compound, symmetry, case, theory, remark, result
MgIn12Sn3, "P4/mmm, No. 123", "neutral In vacancy (site 2 of 5), 32-atom simulation cell", r2SCAN, -, electronic density of states near the Fermi level (within about 0.4 eV) 0.437 states/eV per atom
Rb4PtAs2, "R-3m, No. 166", "Te-for-As substitution, site fraction 1/8", PBEsol, -, electronic density of states near the Fermi level (within about 0.4 eV) 0.667 states/eV per atom
SrMg4La5, P4/mmm, "Y substituting for La (8-fold site), 1 in 20", r2SCAN, -, electronic density of states near the Fermi level (within about 0.4 eV) 1.108 states/eV per atom
TaMo2S3Se3, Cm, -, vdW-DF3-opt2, -, electronic density of states near the Fermi level (within about 0.4 eV) 0.375 states/eV per atom
Sr2Au6AgZn, "C2/m, No. 12", -, HISS, -, electronic density of states near the Fermi level (within about 0.4 eV) 0.300 states/eV per atom
Sr2NiSi3, "P-62m, No. 189", -, PBEsol, -, electronic density of states near the Fermi level (within about 0.4 eV) 0.357 states/eV per atom
CsCl-type VRu, -, "Au-for-vanadium substitution, site fraction 1/16", r²SCAN+rVV10, -, electronic density of states near the Fermi level (within about 0.4 eV) 1.183 states/eV per atom
Ru6CoAg, "P4/mmm, No. 123", -, HSE06, -, electronic density of states near the Fermi level (within about 0.4 eV) 0.842 states/eV per atom
Ni6Ge2Si, "P-62m, No. 189", "Fe-for-Ni substitution (13-fold site), site fraction 1/18", HSEsol, -, electronic density of states near the Fermi level (within about 0.4 eV) 0.231 states/eV per atom; spin polarization near the Fermi level -7.79 %; net magnetic moment of the simulation cell (spin only) 2.868 μB; maximum site-projected spin moment 2.897 μB
TiNbCo4Ag2, "P-4m2, No. 115", "W-for-Nb substitution, site fraction 1/4", PBEsol, -, electronic density of states near the Fermi level (within about 0.4 eV) 0.760 states/eV per atom; spin polarization near the Fermi level -17.15 %; net magnetic moment of the simulation cell (spin only) 1.548 μB; maximum site-projected spin moment 0.210 μB
MoW2Al3O12, "C2/m, No. 12", -, r2SCAN, "doubtful: the cells may differ in a second way, such as a distortion that only some of them made, so their differences needn't come from the stated change", electronic density of states near the Fermi level (within about 0.4 eV) 0.175 states/eV per atom
L12 Fe3Ge, -, "Nb-for-Fe substitution, site fraction 1/24", r2SCAN, -, electronic density of states near the Fermi level (within about 0.4 eV) 0.445 states/eV per atom; spin polarization near the Fermi level -10.32 %; net magnetic moment of the simulation cell (spin only) 59.83 μB; maximum site-projected spin moment 2.828 μB
Mn3Co2Pt2Ni5, "Pm, No. 6", "neutral Mn vacancy (next to 2 Co, 9 Ni and 1 Pt), 24-atom simulation cell", optPBE-vdW, -, electronic density of states near the Fermi level (within about 0.4 eV) 1.365 states/eV per atom; spin polarization near the Fermi level -22.40 %; net magnetic moment of the simulation cell (spin only) 30.07 μB; maximum site-projected spin moment 3.270 μB
ZrCu6Ga6, "C2/m, No. 12", "neutral Ga antisite on the Cu site (site 1 of 2), 26-atom simulation cell", HSE06, -, electronic density of states near the Fermi level (within about 0.4 eV) 0.187 states/eV per atom
Ti5CuSb3, "P63/mcm, No. 193", -, HSE12, -, electronic density of states near the Fermi level (within about 0.4 eV) 0.420 states/eV per atom
MoMnFeGa, F-43m, "Sn substituting for Ga, 1 in 8", r2SCAN, -, electronic density of states near the Fermi level (within about 0.4 eV) 0.361 states/eV per atom